Computed values

compound	symmetry	functional	remark	result
Sc2Mn3O8	Cmce, orthorhombic	PBE+U	-	unit-cell edge length a 6.263 angstrom; b 11.79 angstrom; c 8.170 angstrom
Mg7Sn	P-6m2, hexagonal	PBE	doubtful: it includes the strain energy of another functional's geometry	formation energy from the elements -0.04 eV atom⁻¹